## MgCdTe2 (space group P3m1), +1.5% shear strain between [1-100] and [0001]
DFT (PBE) results
effective mass of electrons: 0.11 m_e

## Y6Co5In2Ga15 (space group C2/m)
DFT (PBE) results
E_form: -0.5 eV/atom